Within r2SCAN+U+rVV10, CsRb₂CrCl₆ in P2₁/c, monoclinic is found to have a Cr local moment of 2.75 μ_B.
Within r2SCAN+U, Rb₂Ni(H₂P₂O₇)₂·2H₂O in P1̄, triclinic is found to have a mean Rb Bader volume of 26.8 Å3, a mean Ni Bader volume of 8.8 Å3, a mean H Bader volume of 1.5 Å3, a mean P Bader volume of 2.9 Å3 and a mean O Bader volume of 17.0 Å3.
Within r2SCAN, orthorhombic La₂TiO₅ is found to have a number of 2p electrons per oxygen atom in filled states of 4.8 and a centre of gravity of the occupied O 2p states with respect to the top of the valence band of -1.74 eV.
Within HSE06, RbCeBeSe3 in P21/m is found to have a theoretical Eg (direct) of 2.95 eV.
CaLaIn in P3m1 was studied in r2SCAN, where its ε″ (interband, 0.5 eV) equals 53, its ε″ (interband, 0.75 eV) equals 54, its ε″ (interband, 1 eV) equals 33, its ε″ (interband, 1.25 eV) equals 26, its ε″ (interband, 1.5 eV) equals 26 and its ε″ (interband, 2 eV) equals 17.
Within r2SCAN+rVV10, K₂Tl₃GaBr₆ in C2/m, monoclinic is found to have a volume per atom of 34.6 A^3/atom.
Nb2Co3Ga in P63/mmc was studied in r2SCAN, where its Curie temperature equals 983 K, its T_MFA equals 1590 K, its Weiss constant θ equals 1590 K and its energy width of the spin-wave spectrum equals 597 meV.
Rb2AgCl3 in Pnma was studied in r2SCAN with spin–orbit coupling, where its magnitude of the valence-band spin splitting equals 0.00 meV, its valence-band linear Rashba/Dresselhaus spin-splitting coefficient equals 0.00 eV Å, its conduction-band spin splitting equals 0.00 meV and its conduction-band spin-splitting constant α equals 0.00 eV Å.
La₄GaN₂ in Cmcm, orthorhombic was studied in r2SCAN, where its avg. Bader charge (La) equals 1.35 e, its avg. Bader charge (Ga) equals -1.72 e and its avg. Bader charge (N) equals -1.83 e.
Within r2SCAN, MgNiAl₅ in P4/mmm, tetragonal is found to have a density of electronic states at εF of 0.31 per eV per atom.
BaAg2TeSe4 in I222 was studied in r2SCAN+rVV10, where its avg. Bader charge (Ag) equals 0.28 e, its avg. Bader charge (Ba) equals 1.49 e, its avg. Bader charge (Te) equals 0.81 e and its avg. Bader charge (Se) equals -0.71 e.
SrCa₄Zn₅ in P4/mmm, tetragonal was studied in r2SCAN, where its reflectance at 450 nm equals 57 %, its reflectance at 550 nm equals 58 %, its reflectance at 633 nm equals 48 % and its reflectance at 650 nm equals 48 %.
Na3LaTi2Nb2O12 in C2 was studied in r2SCAN, where its energy separation between the two highest valence bands equals 0.14 eV.
Within r2SCAN+rVV10, BaIn3Bi2 in C2/m is found to have a Ba 5d projected DOS at the Fermi level (states/eV per Ba atom) of 0.46, an In 5s projected DOS at the Fermi level (states/eV per In atom) of 0.16, an In 5p projected DOS at the Fermi level (states/eV per In atom) of 0.26, a Bi 6s projected DOS at the Fermi level (states/eV per Bi atom) of 0.029 and a Bi 6p projected DOS at the Fermi level (states/eV per Bi atom) of 0.51.
Within r2SCAN, Ru₂TiSn in P4/mmm, tetragonal is found to have an ε″ (interband, 3 eV) of 27 and an ε″ (interband, 5 eV) of 10.
Within r2SCAN, YNbFe2 in P4/mmm is found to have a volume per atom of 17.9 A^3/atom.
Within r2SCAN+rVV10, Ba3Ta2S7 in Cmmm is found to have an unscreened plasma frequency of 3.17 eV, a square root of the mean-square Fermi velocity of 5.91 ×10⁵ m/s, a ρ·λ of 30.7 ×10⁻¹⁶ Ω m², a min. plasma freq. of 1.34 eV, a largest intraband plasma frequency of 3.95 eV and a product of resistivity and electron mean free path along the most favourable axis of 21.2 ×10⁻¹⁶ Ω m².
Within r2SCAN, gallium tantalate (GaTaO₄) in Pna2₁, orthorhombic is found to have a mean Ga Bader volume of 7.1 Å3, a mean Ta Bader volume of 9.0 Å3 and a mean O Bader volume of 12.0 Å3.
SrAgSn₃ in I4mm, tetragonal was studied in r2SCAN, where its first-neighbor distance r(Ag–Sn) equals 2.69 angstrom and its first-neighbor distance r(Sr–Sn) equals 3.70 angstrom.
CaLa₂Mg in P4/mmm, tetragonal was studied in r2SCAN, where its ΔHf equals -0.02 eV atom⁻¹.
In experiments on CaO (NaCl type, Fm-3m), the smallest direct gap is 6.88 eV (single crystal, 2 K, direct gap at X point). Within GW (G0W0 from r2SCAN), CaO in Pm-3m is found to have a theoretical Eg (direct) of 5.82 eV, a renormalisation factor Z at the valence-band maximum of 0.77 and a QP renormalization factor Z_CBM of 0.83.
Within r2SCAN, Ni₂Rh in Immm, orthorhombic is found to have an avg. Bader charge (Ni) of 0.13 e and an avg. Bader charge (Rh) of -0.25 e.
RbLi₂ScSb₂ in P3̄m1, trigonal was studied in r2SCAN+rVV10, where its number of 5p electrons per antimony atom in filled states equals 4.5 and its centre of gravity of the occupied Sb 5p states with respect to the top of the valence band equals -2.11 eV.
V₄WS₈ in P6₃/mmc, hexagonal was studied in r2SCAN, where its theoretical band gap equals 0.00 eV.